aluminum nitride (AlN), manganese substitutional on aluminum, charge +2, spin 1, about C3v symmetry, nucleus: Al with 4 N at 1.87 to 1.97 Å, 3.12 Å from the atom with the most spin, mean of 3 alike by r2SCAN on HSE06 geometries (remark: the isotropic part lacks core polarization) => ²⁷Al Fermi contact coupling A_iso 5.22 MHz, ²⁷Al anisotropic hyperfine constant b (A∥ = a + 2b) 1.09 MHz